NaLa2FeO6 [No. 148]; r2SCAN+U; largest local moment: 2.68 μ_B; saturation magnetic polarisation Js: 0.00 T; lowest energy among non-FM spin configurations, referenced to FM: -4 meV per magnetic atom